formula & space group & system & method & remark & top zone-centre optical mode [cm-1] \\
\hline
LaIrGe$_3$ & I4mm & at 2 GPa & MACE-MPA-0 (machine-learned potential) & without LO-TO splitting & 252 \\